DFT results

r2SCAN meta-GGA run on TiTaVSi6 (P2), +1% biaxial strain in the (100) plane finished: first-shell Si bond distance (max.) = 3.261 angstrom, (100) out-of-plane strain = -0.301 %
GGA-PBE run on Ge2Ni3PdSi2 (Pm, no. 6), (001) plane strained biaxially by +2% finished: first-shell Si bond distance (max.) = 2.942 angstrom, (001) out-of-plane strain = -2.296 %
GGA-PBEsol run on FeB-type HfSi, (100) plane strained biaxially by -1.2% finished: first-shell Si bond distance (max.) = 2.877 angstrom, (100) out-of-plane strain = 1.044 %
r2SCAN meta-GGA run on NbSi8TiV2 (Pmm2, no. 25), (001) plane strained biaxially by +1% finished: first-shell Si bond distance (max.) = 2.999 angstrom, (001) out-of-plane strain = -0.971 %
GGA-PBEsol run on GeSi3Sn2 (Imm2, no. 44), under uniaxial strain of +3% in the [010] direction finished: first-shell Si bond distance (max.) = 2.588 angstrom, average Poisson strain = -0.892 %
GGA-PBEsol run on HfTiSi4 (Amm2), -1.5% uniaxial strain along [100] finished: first-shell Si bond distance (max.) = 2.786 angstrom, average Poisson strain = 0.454 %
GGA-PBEsol run on orthorhombic NiSiTi, (010) plane strained biaxially by -0.5% finished: first-shell Si bond distance (max.) = 2.609 angstrom, (010) out-of-plane strain = 0.469 %
GGA-PBE run on ordered Sn0.5Si0.5O2 (C2, no. 5), under uniaxial strain of +1% in the [100] direction finished: first-shell Si bond distance (max.) = 1.642 angstrom, average Poisson strain = -0.115 %